formula  space group  functional  remark  formation energy [eV/atom]
Cu₂Ge  P4/nmm, #129  DFT (r2SCAN)  -  0.08
BiTe2Br4  P-1  SCAN+rVV10  doubtful: it includes the strain energy of another functional's geometry  -0.62